Simulation summary

Task: estimate the optB88-vdW//rev-vdW-DF2 result for the reaction AlH3(N(CH3)3)* → AlH2(N(CH3)3)* + H* on Al-terminated θ-CuAl2(001) precovered with 1.1 acac per nm² (1.83 nm² cell, acac: acetylacetonate) (remark: the same calculation in rev-vdW-DF2 missed its lab check on clean surfaces' barriers).
Answer: forward activation barrier from the adsorbed reactant 0.62 eV and transition-state energy relative to the gas-phase reactant -1.04 eV